Simulation summary

Task: estimate the r2SCAN meta-GGA result for Co_{i} in ferroelectric orthorhombic ZrO2.
Answer: Bader charge of the Co atom (defect charge -3) -0.32 e